DFT results

| compound | symmetry | expt. | functional | remark | computed energy band gap [eV] |
|---|---|---|---|---|---|
| orthorhombic LiH₂SeI | Pmma, orthorhombic | - | r²SCAN+D4 | - | 3.70 |
| monoclinic N₂S₃O | Cc, monoclinic | - | HSE06 | - | 3.04 |
| tetragonal Al₃₂C₁₆TeSe₇S₈ | I4̄, tetragonal | - | r²SCANh | - | 2.30 |
| orthorhombic GaTmS₃ | Ama2, orthorhombic | - | HSE06 | 4f levels left out | 2.94 |
| monoclinic WZrO₄ | P2/c, monoclinic | - | HSE06 | - | 1.45 |
| orthorhombic AlZnAsSe | Pmn2₁, orthorhombic | - | HSE06 | - | 2.55 |
| α-PbSnF4 | P4/nmm | PbSnF4 (fluorite, Fm-3m): band gap 3.5 eV (quenched to room temperature) | G0W0 with spin-orbit coupling | - | 5.35 |
| monoclinic SnCdCu₂Te₃S | Cm, monoclinic | - | HSE06 | - | 0.77 |